First-principles data

When LuPd3Au (P-1) is calculated with DFT-PBEsol, the density of states within about 0.4 eV of the Fermi level is 0.549 states/eV per atom and the energy relative to the Cm order is 11.43 meV/atom. When ordered Hf0.25Ti0.75Se2 (C2/m) (at 0.5 GPa) is calculated with vdW-DF2, the density of states within about 0.4 eV of the Fermi level is 0.291 states/eV per atom. We ran AM05 on ordered Ta1.5Nb0.5Mo (I4/mmm) (-0.5% biaxial strain parallel to (001)) and found that its density of states within about 0.4 eV of the Fermi level is 1.001 states/eV per atom. We ran revTPSS on W3ZrS7Te (P3m1) (at 4 GPa) (remark: doubtful: the average over energy may be far from the value at the Fermi level itself, and can even change the other way) and found that its density of states within about 0.4 eV of the Fermi level is 0.156 states/eV per atom. When TaNbW2Se6Te2 (P3m1) is calculated with rVV10, the density of states within about 0.4 eV of the Fermi level is 0.570 states/eV per atom. We ran DFT (r2SCAN) on Sn3GeN2 (P63/mmc) and found that its density of states within about 0.4 eV of the Fermi level is 0.331 states/eV per atom. When Y3Rh2ZnAu2 (Ama2) (+3% shear, axes [100] and [001]) is calculated with BEEF-vdW, the density of states within about 0.4 eV of the Fermi level is 0.604 states/eV per atom. When Ti5Mo3C2N2 (C2) is calculated with DFT (r2SCAN), the density of states within about 0.4 eV of the Fermi level is 0.593 states/eV per atom. We ran optB88-vdW on YCr4Cu3O12 (Im-3) and found that its density of states within about 0.4 eV of the Fermi level is 0.479 states/eV per atom, its spin polarisation near the Fermi level is 57.38 % and its largest spin moment on one atom is 1.968 μB. When MnAg3 (P4/mmm) is calculated with DFT-PBEsol, the density of states within about 0.4 eV of the Fermi level is 0.584 states/eV per atom and the largest spin moment on one atom is 4.021 μB. We ran HISS on HfNbS4 (P-3m1) and found that its density of states within about 0.4 eV of the Fermi level is 0.276 states/eV per atom. We ran optB86b-vdW on MoZrSeTe3 (P3m1) and found that its density of states within about 0.4 eV of the Fermi level is 0.374 states/eV per atom.